Calculated properties

Within DFT-PBEsol, Se8 Ta1 Ti1 Zr2 (C2/m, #12) (remark: doubtful: it includes the strain energy of another functional's geometry) is found to have a heat of formation of -1.12 eV atom⁻¹.